DFT results

## HBr adsorbed on clean Si(100)-p(2×2) with tilted dimers, 6.8 molecules nm⁻², removal of one surface atom as SiBr4(g), 1.18 nm² cell
RPBE//r²SCAN+rVV10 results
remark: not checked against measurements; a rebuilt layer, which a real surface needn't reach; an upper bound
energy required for removal at the least strongly held site found, any ligands being taken from the surface: 1.17 eV